Calculated properties

DFT (r2SCAN) predicts that Hf5 Si4 V1 (P4/m, No. 83) has a net magnetic moment of 0.00 μB per atom. r2SCAN+rVV10 gives Bi1 Sc1 Te3 (R3m, No. 160) a lattice thermal conductivity along c at 300 K by the Boltzmann equation in r2SCAN of 0.97 W/(m K), a free path beyond which half of the heat is carried at 300 K by the Boltzmann equation in r2SCAN of 36.4 nm and a share of the heat-carrying phonons' scattering that is by four-phonon collisions at 300 K by the Boltzmann equation in r2SCAN of 7.6 %. HSE06+D3 predicts that C1 Ga3 N3 Si1 (Pm, No. 6) has a computed band gap of 4.03 eV. AMSET without the carriers' screening of phonons (r2SCAN's bands fitted to HSE06's, with spin-orbit coupling) gives YBi3Te6 (R3m) a mobility of electrons at 600 K by AMSET of 59 cm²/(V s), a peak power factor with electrons at 600 K by AMSET of 11.2 μW/(cm K²), a Seebeck coefficient with 10¹⁹ electrons per cm³ at 600 K by AMSET of -138 μV/K, a peak figure of merit with electrons at 600 K for an assumed lattice of 0.39, a mobility of electrons at 600 K by AMSET along the second-best axis of 76 cm²/(V s) and a rate at which polar phonons scatter electrons in the pure crystal at 600 K of 98.8 per ps. DFT (r2SCAN) predicts that the (001) surface of Pd6GaAl (P4/mmm) has a surface energy of 1.40 J/m². DFT (r2SCAN) gives a (110)-oriented Ag1 Al1 Cd2 Se4 surface (I-42m, No. 121) a surface energy of 0.40 J/m². DFT (r2SCAN) predicts that a (131)-oriented Aurivillius-phase Sr2Bi4Ti5O18 surface (Aea2, No. 41) has a surface energy of 1.03 J/m². r2SCAN+rVV10 predicts that Cd2ZnTe3 (Imm2) has a formation energy of -0.52 eV per atom.